Calculated properties

formula, system, method, remark, isotropic ⁶⁷Zn hyperfine coupling [MHz], principal ⁶⁷Zn hyperfine value (smallest in size) [MHz], principal ⁶⁷Zn hyperfine value (middle in size) [MHz], principal ⁶⁷Zn hyperfine value (largest in size) [MHz]
a-InGaZnO (In:Ga:Zn = 3:2:1), "Zn atom (neighbours O at 1.87, 1.94, 2.05 and 2.14 Å; nearest metal Ga at 2.91 Å; 2.15 Å from the defect) at an O vacancy with one H 3.1 Å away (charge 0; as H on metal; the missing O was bonded to 2 In and 2 Ga; the metals nearest to the vacant site are Zn at 2.2 Å, In at 2.2 Å, In at 2.3 Å, In at 2.5 Å and Ga at 3.6 Å)", LAK on r2SCAN geometries, not checked against measurements; a learned potential made the glass; it may ionize in a larger cell; the isotropic part lacks core polarization; this form is never the stable one in HSE06, 11.0, 7.2, 11.4, 14.4